compound	space group	system	functional	result
Si3Ge2Sn	P3m1	-	WC	density of states N(E) averaged over approximately EF ± 0.2 eV 0.086 states/eV per atom
NbRuRhPt	Pmmm, No. 47	-	r2SCAN	density of states N(E) averaged over approximately EF ± 0.2 eV 0.493 states/eV per atom; average band velocity magnitude at EF 5.470 10⁵ m/s; unscreened plasma energy averaged over polarisation directions 5.465 eV; product of resistivity and electron mean free path, averaged over directions 10.53 10⁻¹⁶ Ω m²
ordered SnS0.5Se0.5Te	P3m1, No. 156	biaxially strained by -2% in the (0001) plane	LDA (VWN)	density of states N(E) averaged over approximately EF ± 0.2 eV 0.364 states/eV per atom
Ru2GaP	P4/mmm	-	SCAN	density of states N(E) averaged over approximately EF ± 0.2 eV 0.181 states/eV per atom; average band velocity magnitude at EF 8.491 10⁵ m/s